Calculated properties

Calculations on tetragonal CaPdZnSn2 (I-4m2) with DFT (r2SCAN) yield an average volume per atom of 22.8 Å^3/atom.

Calculations on Al2GeO5 (Pnnm) with DFT (r2SCAN) yield a r2SCAN E_g w/o SOC of 4.52 eV.